1. perovskite SrTiO3, (111) film clamped to the lattice of BaSnO3, space group Cc, pseudocubic axes a ≤ b ≤ c, single domain at 0 K and fixed strain: r2SCAN+rVV10 with PBEsol's Born charges and ε∞ (remark: this method missed its lab check; the cell is polar, so this may be a frozen ferroelectric's response; omits the quantum motion that keeps real SrTiO3 non-polar) smallest principal component of the static permittivity tensor 25.5, second-largest principal static dielectric constant 35.4, highest principal value of the static permittivity tensor 75.4